La3Pd2Pt2Ga4 (Immm)
functional: r²SCAN
DOS within ~0.4 eV of EF: 0.682 states/eV per atom
shear modulus (VRH average): 17.43 GPa
polycrystalline Young's modulus (Hill): 49.19 GPa
max. Γ phonon freq. (computed cell): 212.6 cm-1
mixing enthalpy with respect to Immm La3Pd4Ga4 and Immm La3Pt4Ga4: -29.24 meV per atom
Voigt-Reuss-Hill Poisson ratio ν_VRH: 0.411

La3Se4 (I-43d), Br substituting for Se, 1 in 16
functional: OFR2
DOS within ~0.4 eV of EF: 0.726 states/eV per atom

Ti2Te (I4/mmm), neutral Ti vacancy (V_Ti), supercell size: 27 atoms
functional: GGA-PBEsol
DOS within ~0.4 eV of EF: 0.914 states/eV per atom

CoCu8 (Immm)
functional: GGA-PBEsol
DOS within ~0.4 eV of EF: 0.673 states/eV per atom
near-EF spin polarization: -47.99 %
largest atomic spin magnetic moment: 1.075 Bohr magnetons

TiPtSO3 (Cm)
functional: HSEsol
DOS within ~0.4 eV of EF: 0.143 states/eV per atom

Ta2Mo3 (I4/mmm), vanadium-for-Mo substitution (14-fold site), 1 out of 15
functional: r²SCAN
DOS within ~0.4 eV of EF: 0.622 states/eV per atom

MgLa3Al2 (P4/mmm), Ga-for-Al substitution (Ga_Al), 1 out of 8
functional: HISS
DOS within ~0.4 eV of EF: 0.522 states/eV per atom

SnGeSi (P-3m1)
functional: HSE
DOS within ~0.4 eV of EF: 0.167 states/eV per atom

ScAuGa (P63/mmc), neutral Ga vacancy (V_Ga), supercell size: 36 atoms
functional: r2SCAN+D3(BJ)-ATM
DOS within ~0.4 eV of EF: 0.488 states/eV per atom

Pd3AuP8 (R-3), neutral Pd vacancy (V_Pd), supercell size: 24 atoms
functional: r²SCAN
DOS within ~0.4 eV of EF: 0.331 states/eV per atom

Cr2NiB2 (P4/mbm), C-for-B substitution (C_B), 1 out of 16
functional: r2SCAN-L
DOS within ~0.4 eV of EF: 0.755 states/eV per atom

Ca3Rh8In (Cm), neutral Ca on the Rh site (Ca_Rh) (site 4 of 4), supercell size: 36 atoms
functional: GGA-PBEsol
DOS within ~0.4 eV of EF: 0.918 states/eV per atom